Simulation summary

formula, symmetry, functional, result
(11-1) KSH surface, P21/m, r²SCAN, surface energy 0.1 J/m²
Hf3Al3C5, P63/mmc, r²SCAN, magnetic moment 0.0 μB per atom